Computed values

Al<sub>3</sub>CaCu<sub>2</sub>(20-21) surface (space group No. 191); r²SCAN; E<sub>surf</sub>: 1.3 J m-2
yttrium oxyselenide(001) surface (space group No. 139); r2SCAN+rVV10 (remark: may be polar); E<sub>surf</sub>: 2.3 J m-2
C40 tantalum digermanide(10-11) surface; r²SCAN; E<sub>surf</sub>: 1.4 J m-2
Ni2V2O7 (space group P21/c), (010) surface; r²SCAN; E<sub>surf</sub>: 0.7 J m-2
InMg<sub>2</sub>Pd<sub>3</sub>(11-23) surface (space group No. 166); r²SCAN; E<sub>surf</sub>: 0.9 J m-2
Mg3MnNi8 (space group R3m), (11-23) surface; r²SCAN; E<sub>surf</sub>: 1.9 J m-2
Ba<sub>4</sub>Ce<sub>2</sub>In<sub>2</sub>O<sub>11</sub>(121) surface (space group No. 6); r²SCAN (remark: may be polar); E<sub>surf</sub>: 0.9 J m-2
La<sub>3</sub>PdRh(10-2) surface (space group No. 14); r²SCAN; E<sub>surf</sub>: 0.7 J m-2
titanium(IV) carbonate(100) surface (space group No. 205); r²SCAN; E<sub>surf</sub>: 0.7 J m-2
BCoMo(012) surface (space group No. 62), nonmagnetic calculation; r²SCAN; E<sub>surf</sub>: 3.6 J m-2
CuNi<sub>6</sub>Zr<sub>2</sub>(130) surface (space group No. 12), nonmagnetic calculation; r²SCAN; E<sub>surf</sub>: 2.3 J m-2
Cd<sub>4</sub>STe<sub>3</sub>(100) surface (space group No. 25); r2SCAN+rVV10; E<sub>surf</sub>: 0.4 J m-2